formula & symmetry & case & functional & remark & result \\
\hline
BaIrPtO$_6$ & P312 & Pt$_\text{i}^{0}$, calculated in a cell of 27 atoms & LAK & - & net spin moment of the cell 5 μB; largest spin moment on one atom 0.934 μB \\
CsCl-type RuSi & Pm$\bar{3}$m & Cd$_\text{Si}$, 1 in every 16 substituted & BEEF-vdW & - & density of states within about 0.4 eV of the Fermi level 0.185 states/eV per atom \\
Ti$_3$FeAl$_3$Si$_2$ & P$\bar{6}$2m & vanadium incorporated on the Ti sublattice, dopant: V, 11.1% & PBEsol & - & density of states within about 0.4 eV of the Fermi level 0.776 states/eV per atom \\
ordered GeS$_{0.125}$Se$_{0.625}$Te$_{0.25}$ & Pm & P$_\text{Te}$ (site 2 of 2), 1 in every 4 substituted & r2SCAN+rVV10 & - & lattice constant a 9.062 Å; lattice constant b 3.818 Å; lattice constant c 11.89 Å; mean distance from the doped site to its 3 nearest neighbours 2.402 Å; change in volume per atom -3.111 % \\
NaCd$_4$P$_3$(11$\bar{2}$0) surface & R$\bar{3}$m & d$_{slab}$ = 6.5 Å & r2SCAN & - & ionization potential 4.8 eV \\
Ca3La3Pd4 & C2 & Pt substituting for Pd (site 1 of 3), 1 in 12 & MACE-MPA-0 (machine-learned potential) & - & substitution energy -0.7 eV \\
Cd5S2Se2Te & Cm & (010) surface, 4.3 Å film & r2SCAN & - & ionization potential 6.0 eV \\
CaScSn$_6$ & P4/mmm & - & HSE06 & - & density of states within about 0.4 eV of the Fermi level 0.387 states/eV per atom \\
CuInGeSe$_4$ & C2 & - & HSE06 & - & lattice constant a 8.272 Å; lattice constant b 10.64 Å; lattice constant c 5.853 Å; density 5.168 g/cm³; mean distance to the nearest neighbour 2.414 Å; mean distance from Ge to its 4 nearest neighbours 2.369 Å \\
Tl2Sn2S3 & C2/c & Ga substituting for Sn, 1 in 8 & r2SCAN & - & lattice constant a 14.57 Å; lattice constant b 8.106 Å; lattice constant c 7.107 Å; change in volume per atom -0.028 % \\
Rb2PdH4 & P42/mnm & - & r2SCAN+D3(BJ) & - & formation energy -0.3 eV/atom \\
HfPt$_2$(101) surface & I4/mmm & d$_{slab}$ = 12.7 Å & PBEsol & - & density of states within about 0.2 eV of the Fermi level 0.462 states/eV per atom \\
MgYHgTl & F$\bar{4}$3m & V$_\text{Mg}^{0}$, 32-atom host supercell, chemical potentials taken from the elemental phases & PBEsol & - & formation energy 1.3 eV \\
YGe$_2$NbO$_6$(010) surface & Amm2 & d$_{slab}$ = 9.3 Å & r2SCAN+D3(BJ)-ATM & - & surface energy 0.7 J/m2 \\
SrAuP(11$\bar{2}$0) surface & P$\bar{6}$m2 & d$_{slab}$ = 8.5 Å & HSE06 & - & electron affinity 2.9 eV \\
Zr6PtSb2 & P31m & In substituting for Sb, 1 in 12 & r2SCAN & - & substitution energy 1.5 eV \\
CuGe$_3$As$_4$ & Pmn2$_1$ & - & PBEsol & - & bulk modulus 66 GPa \\
Zn$_3$S$_2$Se(110) surface & Cmc2$_1$ & d$_{slab}$ = 3.8 Å & vdW-DF2 & - & ionization potential 6.4 eV \\
ScZn$_2$(11$\bar{2}$0) surface & P6/mmm & d$_{slab}$ = 8.6 Å & r2SCAN & - & surface energy 1.7 J/m2 \\
Ti2Ag3AuGa2 & P4mm & - & r2SCAN & - & formation energy -0.1 eV/atom \\
Zn$_3$Al & I4/mmm & - & HSE06 & - & density of states within about 0.4 eV of the Fermi level 0.289 states/eV per atom \\
PdNi$_5$PtGe$_4$ & P3m1 & Al$_\text{Ge}$ (8-fold site), 1 in every 12 substituted & PBEsol & - & density of states within about 0.4 eV of the Fermi level 0.537 states/eV per atom \\
YRhZn$_4$ & F$\bar{4}$3m & Sc$_\text{Y}$, 1 in every 4 substituted & r2SCAN+D3(BJ)-ATM & - & substitution energy -0.1 eV \\
BaIn$_3$Bi$_2$(110) surface & C2/m & d$_{slab}$ = 15.9 Å & HSE06 & doubtful: it includes the strain energy of another functional's geometry & surface energy 0.3 J/m2 \\
Li$_2$MgCoN$_2$ & R3m & - & r2SCAN & not the ground state & elastic constant C44 97.94 GPa; largest spin moment on one atom 2.388 μB; Poisson's ratio (Hill average) 0.214; longitudinal speed of sound in a polycrystal 8.047 km/s; transverse speed of sound in a polycrystal 4.854 km/s; elastic Debye temperature 748.7 K \\
V$_6$IrAl & Pm$\bar{3}$ & Ru$_\text{Ir}$, 1 in every 4 substituted & r2SCAN & - & substitution energy 1.0 eV \\
Cu7Al & R-3m & - & HSE06 & - & density of states within about 0.2 eV of the Fermi level 0.222 states/eV per atom \\
VZnHgGa & Pmmm & - & PBEsol & - & transverse speed of sound in a polycrystal 2.389 km/s; elastic Debye temperature 319.6 K \\
SrCuAs & P6$_3$/mmc & - & r2SCAN & - & calculated gap between filled and empty levels 0.101 eV \\
CsInBr2 & C2/c & - & r2SCAN & - & electron effective mass 0.71 m_e \\
NiAgIn4 & P4/mmm & neutral Ni-on-In antisite, 24-atom cell, from the pure elements & rMS-RPBEl & doubtful: it includes the strain energy of another functional's geometry & formation energy 1.2 eV \\
AlSnS$_2$ & R$\bar{3}$m & - & PBEsol & - & bulk modulus 70 GPa \\